Calculated properties

## SiH2Cl2* dissociating to SiHCl2* + H* on Co/Si-terminated CoSi(100) at 2.6 acac/nm², 1.56 nm² cell, acac: acetylacetonate
r2SCAN+rVV10//rev-vdW-DF2 results
remark: not checked against measurements; it may split as it lands; the slab's lower magnetic state isn't used
reaction energy with each species adsorbed separately: -0.84 eV

## diamond cubic Si, complex of indium at a substitutional site and chromium in an interstitial position (In_Si–Cr_i), charge +1, spin 2, about Cs symmetry, nucleus: Si with 3 Si at 2.34 to 2.36 Å, 1 In at 2.67 Å and 1 Cr at 2.71 Å, 2.71 Å from the atom with the most spin, mean of 2 alike
r2SCAN on HSE06 geometries results
local spin population from Voronoi analysis: -0.018 electrons

## Cl/Au(111) with 6.9 Cl atoms nm⁻² adsorbed on the originally clean surface, removal of one surface atom as AuCl3(g), 0.87 nm² slab cell
r2SCAN+rVV10 results
remark: not checked against measurements; a rebuilt layer, which a real surface needn't reach; an upper bound
removal energy at the easiest site found, with any ligands taken from the surface: 3.80 eV

## hydroxylated rutile SnO2(110), with 4.7 terminal OH and 4.7 bridging OH per nm², reaction O-H* + O-SnMe(NMe2)2* → (O)2SnMe(NMe2)* + HNMe2 (later ligand exchange; following O-H* + SnMe(NMe2)3 → O-SnMe(NMe2)2* + HNMe2; the grafted Sn is bonded to one O and one OH of the surface), 1.29 nm² cell
rev-vdW-DF2//r2SCAN+rVV10 results
remark: not checked against measurements; other bonds change too; sensitive to the slab's thickness
reaction energy to the separated products: 0.73 eV
ΔE_rxn (adsorbed products, before desorption): -0.07 eV
energy cost of desorbing the gaseous product from the surface: 0.80 eV

## clean InP(110) surface, neutral Si atom on P's site, in-plane supercell area 1.47 nm²
RPBE//r2SCAN+rVV10 results
remark: r2SCAN+rVV10 missed its lab check
segregation energy from the sixth atomic layer to the top atomic layer, negative if favourable: -0.21 eV
E(layer 2) − E(layer 6): -0.06 eV
E(layer 3) − E(layer 6): 0.02 eV
segregation energy from the sixth to the fourth atomic layer, negative if favourable: -0.02 eV

## Ru(0001) with 0.25 ML of O in hcp hollows, (2×2), band of the C-H stretch of CH3 bonded to N (the 4th highest in wavenumber of 4 such; one mode per cell) at the reacting site after the step Hf(NMe2)4 → Hf(NMe2)3* + NMe2*, 1.0 nm² per periodic cell
DFT (PBEsol) results
remark: such values missed their lab check in r2SCAN+rVV10; the product may have lower forms
wave number (harmonic): 2556 cm⁻¹

## monoclinic HfO2 (P21/c), complex of oxygen-site carbon and hafnium-site tantalum (C_O–Ta_Hf), charge +2, spin 1/2, on the O site with 3 Hf at a mean 2.08 Å, about C1 symmetry, nucleus: O with 1 Ta at 2.01 Å and 2 Hf at 2.11 to 2.20 Å, 2.6 Å from the atom with the most spin
r2SCAN on HSE06 geometries results
¹⁷O NQCC: -1.84 MHz
local spin population from Voronoi analysis: 0.059 electrons

## a-SiO2 terminated by OH at an areal density of 4.1 nm⁻², band of the bend of CH bonded to two C and Ru (the 4th highest in wavenumber of 4 such; 6 modes per cell) at the reacting site before the step O-H* + O-Ru(C5H5)* → (O)2Ru* + CpH (earlier: RuCp2 binds at O-H and loses Cp as CpH), 1.5 nm² per periodic cell
rev-vdW-DF2 results
remark: not checked against measurements; one small patch, and a learned potential made the glass
absolute IR intensity A per cell (E-field perpendicular to the surface): 22 km/mol

## 2H-Se2W, complex of selenium-site chlorine and tungsten-site molybdenum (Cl_Se–Mo_W), 2H polytype, at the measured lattice, charge +1, atom: Mo with 1 Cl at 2.47 Å and 5 Se at 2.52 to 2.53 Å, part of the defect
DFT (r2SCAN) results
ground-state Bader charge of Mo: 1.01 e

## O vacancy defect near the interface of an amorphous SiO2 film with a β-Ga2O3(-201) substrate, z = 4.2 Å into a-SiO2 (z = 0 at interface 2), bonding neighbors: 2 Si
hybrid DFT (HSE06) results
remark: one site in one model
net spin moment, q = 0: 0.00 Bohr magnetons
shortest Si-Si distance across the vacancy in charge state 0: 2.55 Å

## InMe3 adsorbed on fluorinated monoclinic ZrO2(001), with 7.5 bridging F per nm², 0.93 intact molecules per nm²
r2SCAN+rVV10 results
net QTAIM charge of the adsorbate: 0.11 e
adsorption-induced vacuum level shift: -0.31 eV

## amorphous InGaZnO4, O atom (bonded to 1 In, 2 Ga and 1 Zn; 3.36 Å from the defect) at an O vacancy with one H 2.3 Å away (charge +1; as H on metal; the missing O was bonded to 1 In, 1 Ga and 2 Zn; the metals nearest to the vacant site are Ga at 2.0 Å, Zn at 2.2 Å, Zn at 2.4 Å, In at 3.0 Å and Ga at 3.1 Å)
HSE06 on r2SCAN geometries results
remark: such values missed their lab check; a learned potential made the glass; the sign means little, as η is near 1
NQCC C_Q for ¹⁷O: 2.06 MHz

## amorphous Ga-Zn mixed oxide with a molar Ga-to-Zn ratio of 1:5, O atom (bonded to 1 Ga and 2 Zn; 3.61 Å from the defect) at an O vacancy (charge 0; the missing O was bonded to 1 Ga and 3 Zn; nearest metals Ga at 1.4 Å, Zn at 1.7 Å, Zn at 2.0 Å, Zn at 2.3 Å and Zn at 3.4 Å)
HSE06 on r2SCAN geometries results
remark: such values missed their lab check; a learned potential made the glass
NQCC C_Q for ¹⁷O: 5.24 MHz

## α-Al2O3(0001) bearing 15.3 bridging OH per nm² (hydroxylated), reaction O-H* + (O)2InMe* → (O)3In* + CH4 (later ligand exchange; following O-H* + InMe3 → O-InMe2* + CH4 and then O-H* + O-InMe2* → (O)2InMe* + CH4; the grafted In is bonded to two O and one OH of the surface), A_cell = 1.37 nm²
transition-state theory on RPBE//r2SCAN+rVV10 results
remark: r2SCAN+rVV10 missed its lab check on barriers
log₁₀(kf / s⁻¹) from the initial state, T = 100 °C: -15.6
log₁₀(kf / s⁻¹) from the initial state, T = 200 °C: -9.6
log₁₀(kf / s⁻¹) from the initial state, T = 300 °C: -5.8
log₁₀(kf / s⁻¹) from the initial state, T = 400 °C: -3.0

## AlN(0001), with three F for every four top Al atoms, surface Al atom (bonded to 3 N and F; 1.8 Å below the adsorbate-free surface's top heavy atom) beside intact adsorbed H2O, coverage 1.00 per nm²
HSE06 ΔSCF on r2SCAN+rVV10 geometries results
remark: its lab check passed, but had no case like this; the slab has an unscreened polarization field; the slab's own field lowers the top's lines by roughly 0.55 eV against the substrate's; its calibration, in a metal, may not carry over; a bond of the surface opens
BE(Al 2p3/2) relative to E_vac of the surface prior to adsorption (single-line experimental calibration): 81.09 eV

## amorphous In-Ga mixed oxide with a molar In-to-Ga ratio of 1:2, O atom (bonded to 1 In and 2 Ga; 2.54 Å from the defect) at an O vacancy holding two H (charge 0; as two H on metals; the missing O was bonded to 2 In and 1 Ga; nearest metals Ga at 1.9 Å, Ga at 2.7 Å, In at 2.9 Å, Ga at 3.2 Å and In at 3.3 Å)
LAK on r2SCAN geometries results
remark: such values missed their lab check; a learned potential made the glass
NQCC C_Q for ¹⁷O: 5.98 MHz

## pristine palladium (111) substrate, Ru atom (bonded to 7 C, and to 3 Pd of the surface) of intact adsorbed Ru(EtCp)2, adsorption density 0.95 nm⁻²
r2SCAN+rVV10 results
remark: partly dissociated, with a bond stretched by over 18%
shortest Ru–C bond: 2.14 Å
longest Ru–C bond: 2.35 Å
minimum adsorbate–substrate bond length d(Ru–Pd): 2.50 Å
longest adsorbate–surface Ru–Pd bond: 2.97 Å
vertical distance above the highest heavy atom of the adsorbate-free surface: 2.2 Å

## alpha-GaN, complex of gallium-site germanium and gallium-site manganese (Ge_Ga–Mn_Ga), N↑ − N↓ equivalent to 3 μB at q = +2 and 4 μB at q = +1
DD-r2SCAN results
remark: the pair isn't bound at some charges; such values missed their lab check
E(q = +2, Req of q = +1) − E(q = +2, Req of q = +2): 0.58 eV
Huang–Rhys S of the final charge state +2 after a vertical transition at the geometry of charge state +1: 11
1D effective phonon energy ħΩ, charge +2, +2/+1 CCD: 47 meV
E(q = +1, Req of q = +2) − E(q = +1, Req of q = +1): 0.71 eV
Huang–Rhys S of the final charge state +1 after a vertical transition at the geometry of charge state +2: 13
1D effective phonon energy ħΩ, charge +1, +2/+1 CCD: 50 meV

## overall reaction Mo(C6H6)2(g) + 15 O2(g) → Mo(s) + 12 CO2(g) + 6 H2O(g)
ωB97M-V with measured sublimation enthalpies results
remark: this method missed its lab check
heat of reaction at 298 K (ΔH): -66.31 eV

## amorphous 1:4:1 indium-gallium-zinc oxide, O atom (bonded to 2 In and 2 Ga; 2.94 Å from the defect) at an O vacancy (charge 0; the missing O was bonded to 2 Ga and 1 Zn; nearest metals Ga at 1.5 Å, Ga at 1.6 Å, Zn at 2.2 Å, Zn at 3.6 Å and Zn at 3.6 Å)
LAK on r2SCAN geometries results
remark: such values missed their lab check; a learned potential made the glass
NQCC C_Q for ¹⁷O: 4.60 MHz

## CH2 adsorbate on the RhAl(110) slab with mixed Al–Rh termination and a pre-existing adlayer of 7.9 CH3 units per nm², slab cell with a surface area of 1.01 nm²
rev-vdW-DF2 results
net atoms-in-molecules (AIM) charge of the adsorbate: -0.93 e
adsorption-induced work function change: -0.27 eV
highest-frequency harmonic mode of the adsorbate: 2903 cm⁻¹

## amorphous 3:1:1 indium-gallium-zinc oxide, O atom (neighbours In at 2.09 Å (which has 4 O), In at 2.10 Å (5 O), Ga at 2.10 Å (5 O), In at 2.15 Å (6 O); 2.67 Å from the defect) at an O vacancy with one H 2.2 Å away (charge -1; as H on metal; the missing O was bonded to 4 In; the metals nearest to the vacant site are In at 1.8 Å, In at 2.0 Å, In at 2.4 Å, In at 2.6 Å and In at 3.7 Å)
DFT (r2SCAN) results
remark: such values missed their lab check; a learned potential made the glass; it may ionize in a larger cell; metals trap two of the electrons, and in HSE06 such forms are almost never as stable as charge +1
NQCC C_Q for ¹⁷O: -1.61 MHz
EFG asymmetry parameter η: 0.58

## Cu (Fm-3m), randomly placed Ge atoms on Cu sites, 12.0 per 100 lattice sites, atoms at rest, averaged over directions
r2SCAN + Kubo-Greenwood on PBEsol geometries results
residual resistivity ρ0: 28.5 micro-ohm cm
ratio of residual resistivity ρ0 to defect content: 2.4 μΩ cm per % of sites

## (0001)-oriented β-Si3N4 with 6.0 NH2 and 6.0 NH surface species per nm², band of the twist of CH2 bonded to two C (mixed with the twist of CH2 bonded to C and Si; one mode per cell) at the reacting site after the step N-H* + Si(nPr)(OMe)3 → N-Si(nPr)(OMe)2* + MeOH, 1.5 nm² per periodic cell
DFT (PBEsol) results
remark: not checked against measurements; the product may have lower forms; rough, from few k-points
integrated IR absorption intensity per cell, summed over both in-plane polarisations: 0.7 km/mol

## 4H-CSi, complex of carbon-site phosphorus and silicon-site titanium (P_C–Ti_Si), 4H polytype, charge 0, spin 1/2, on the quasi-cubic site of C and the quasi-cubic site of Si, about Cs symmetry, nucleus: Ti with 4 C at 1.97 to 2.40 Å, 1 P at 2.36 Å and 1 Si at 2.63 Å, part of the defect and with the most spin
r2SCAN on HSE06 geometries results
remark: not fully relaxed
local spin population from Voronoi analysis: 0.644 electrons

## bulk Y2O3 (Ia-3), etch reaction 1/2 Y2O3(s) + 3 HCl(g) + 2 N2H4(g) → YCl3(N2H4)2(g) + 1.5 H2O(g)
RPBE//r2SCAN+rVV10 results
remark: only r2SCAN+rVV10 has a lab check's verdict
overall reaction energy per atom removed: -1.77 eV

## the aqueous cleavage of the Ti-O bond of Ti(OH)3-OTi(OH)3 (a cluster model of TiO2) by F⁻, 4 further explicit waters, etchant at 1 mol/L, a path on which the metal first binds the new group
r2SCAN-D4/SMD//B3LYP-D4 results
remark: this method missed its lab check; the metal has fewer neighbors than in many solids, so may react far more easily than its film; the metal may hold too few waters; ωB97M-V's barriers on metals are below measured ones; forms with a further bridge, which can be much lower, were left out
ΔG‡(25 °C, largest rise from reactants or any earlier minimum): 39.6 kJ/mol
log10 of the reaction rate per bond in 1/s from the Eyring equation at 25 °C with 1 M etchant: 5.8

## cubic O3Sc2, complex of a scandium-site vacancy and hydrogen in an interstitial position (V_Sc–H_i), charge 0, on the Sc site with 6 O at 2.08 to 2.16 Å, atom: O with 1 O at 1.51 Å and 3 Sc at 2.17 to 2.31 Å, 4.3 Å from the defect
HSE06 ΔSCF on r2SCAN geometries results
remark: such values missed their lab check
O 1s core-level shift (CLS) referenced to the ideal bulk crystal: 3.06 eV

## oxygen vacancy with an added nitrogen atom near the interface of monoclinic HfO2(001) deposited on amorphous SiO2, at a depth of 2.5 Å in monoclinic HfO2 from interface 1
hybrid DFT (HSE06) results
remark: one site in one model; includes a wider rearrangement of the stack; this method missed its lab check
trap energy above the monoclinic HfO2 valence band, +5/+4 transition: 0.06 eV
trap energy above the monoclinic HfO2 valence band, +4/+3 transition: 0.87 eV
trap energy above the monoclinic HfO2 valence band, +3/+2 transition: 1.19 eV

## crystalline InAs (F-43m) containing 6.25 Sn_As impurities per hundred As sites (1.1×10²¹ cm⁻³), non-SOC calculation, ordered array of charge-neutral dopants, undoped r2SCAN+rVV10 cell parameters
TASK on r2SCAN geometries results
remark: the same calculation in HSE06 missed its lab check
calculated shift in bandgap energy from the undoped to the doped crystal (host-like band edges): -0.140 eV

## pristine (110) facet of rutile-type TiO2, F atom (in F4Mo; bonded to Mo; F-Mo 1.91 Å) of reacted MoF6 (split into F4MoO (with O from the slab, on O and Ti) and 2 × F (on Ti)), adsorption density 0.87 nm⁻²
r2SCAN on r2SCAN+rVV10 geometries results
remark: other products may be lower
Bader charge on F in the ground state: -0.63 e
final-state partial charge on F from Bader analysis, including the charge of the core hole: 0.03 e
increase in the adsorbate's Bader electron population with the core hole (an overestimate of the charge transfer): 0.36

## Co (P63/mmc), isolated 1.19 nm thick (0001) slab, 6 layers of atoms, upper face decorated with ordered hydrogen adatoms (9.6 nm⁻²), J ∥ [11-20], T = 300 K, decomposed by projected weight in spheres around the atoms
DFT (PBEsol) results
fraction of the ballistic conductance carried by layer 6 from the top: 18.9 %